When K₄H₃Cl (Cmmm, No. 65) is calculated with HSE06, the theoretical largest eigenvalue gap in the neighborhood of the Fermi level is 4.701 eV and the theoretical highest occupied to lowest unoccupied eigenvalue gap is 4.701 eV. We ran PBEsol on Ge₇C (Pmm2, No. 25) and found that its formation energy is 0.26 eV per atom. We ran PBEsol on Zn₆Cd₂SeTe₇ (Pmm2, No. 25) and found that its hole effective mass (harmonic mean over directions) is 0.171 m0, its 50th-percentile optical transition energy is 4.281 eV and its mixing energy relative to Zn₈SeTe₇ and Cd₈SeTe₇ in the Pmm2 structure is 22.61 meV atom⁻¹. We ran HSEsol on an Au(Y) center in 2H delafossite YCuO₂ (1 in 8) (remark: doubtful) and found that its theoretical largest eigenvalue gap in the neighborhood of the Fermi level is 1.850 eV. Experimentally, undoped YCuO2 (phase not stated) has an optical gap of 3.5 eV. We ran HSE06 on Y substituting for Mg (site 2 of 2) in Mg3CdZn2O6 (P-4m2) (1 in 12) and found that its theoretical largest eigenvalue gap in the neighborhood of the Fermi level is 2.269 eV and its theoretical highest occupied to lowest unoccupied eigenvalue gap is 0.000 eV. When FrLi₂As(010) surface (Pmmn, No. 59) (7.0 Å film) is calculated with r2SCAN, the EA is 1.80 eV. When Y₃Pd₂Ga₃Ge (P6̄2m, No. 189) is calculated with PET-OMat-S (machine-learned potential), the lowest optical phonon frequency at Γ (imaginary shown as negative) is 62.06 1/cm. When the (001) surface of TiTa2W4 (C2/m) (14.2 Å film) is calculated with PBEsol, the density of states within about 0.2 eV of the Fermi energy is 0.759 states/eV per atom.